DFT results

D019 Fe$_3$Ga in #194
functional: DFT-r2SCAN
average atomic basin volume of iron from Bader analysis: 11.8 Å³
average atomic basin volume of gallium from Bader analysis: 13.5 Å³

Sc$_4$In in #139
functional: DFT-r2SCAN
average atomic basin volume of scandium from Bader analysis: 20.2 Å³
average atomic basin volume of indium from Bader analysis: 32.9 Å³